Computed values

Compound & Space group & System & experiment & Functional & Result \\
\hline
Pt-Be-Al compound PtBe$_{4}$Al & F$\bar{4}$3m, No. 216 & (100)-oriented surface & - & r²SCAN & workfunction 4.8 eV \\
TiTc2Si & Fm-3m & (100) surface & - & r²SCAN & specific surface energy 2.3 J/m^2 \\
zirconium beryllium boride Zr$_{3}$BeB$_{5}$ & P$\bar{6}$2m, No. 189 & spin-orbit: if heavy & - & r²SCAN & r2SCAN square-wire resistivity ρ (w = 8 nm, T = 300 K, any SOC correction included) 24.3 μΩ·cm \\
potassium niobium oxide KNbO$_{2}$ & P6$_{3}$/mmc, No. 194 & - & - & r²SCAN+rVV10 & volume per atom 12 Å3/atom \\
Ta2N & P-3m1 & - & Ta2N (P63/mmc): Young's modulus = 400 GPa (film, vacuum annealed at 600 C, on sapphire, nanoindentation) & r²SCAN & shear elastic modulus 120 GPa; Young's modulus E 316 GPa \\
ZnGa2GeN4 & I-42m & temperature: 300 & - & r²SCAN & lattice contribution to the thermal conductivity at 300 K, maximized over direction (Boltzmann equation, r2SCAN functional) 91.96 W/(m·K); direction-averaged phonon thermal conductivity of the isotopically pure crystal at 300 K from the Boltzmann transport equation with r2SCAN 98.07 W/(m·K); four-phonon contribution to the total scattering rate of heat-carrying phonons at 300 K (BTE, r2SCAN) 3.0 %; phonon MFP at 50% of cumulative κ$_{L}$ at 300 K from the Boltzmann transport equation with r2SCAN 355.3 nm; κ$_{lat}$ along the a axis at 300 K from the phonon Boltzmann equation in r2SCAN 86.91 W/(m·K); lattice thermal conductivity along the b axis at 300 K (BTE, r2SCAN) 86.91 W/(m·K) \\
Sc-Hf-Os compound ScHf$_{7}$Os$_{8}$ & I4/mmm, No. 139 & - & - & r²SCAN & incompressibility 230 GPa \\
Ti-W compound Ti$_{3}$W & Fm$\bar{3}$m, No. 225 & - & - & r²SCAN & shear elastic modulus 14 GPa; Young's modulus E 41 GPa \\
rubidium technetium nitride RbTcN$_{2}$ & Cmce, No. 64 & - & - & r²SCAN & theoretical density 4.52 g/cm^3; energy relative to competing phases -64 meV/atom; crystal binding energy relative to isolated atoms 4.47 eV per atom; N(E$_{F}$) 0.15 per eV per atom \\
rock salt MgS & - & - & - & r²SCAN & shear elastic modulus 58 GPa; Young's modulus E 139 GPa \\
Cu3SeS2 & Imm2 & - & - & r²SCAN & volume per atom 18 Å3/atom \\
CsTl3Br4 & Pm-3m & - & - & r²SCAN+rVV10 & incompressibility 19 GPa \\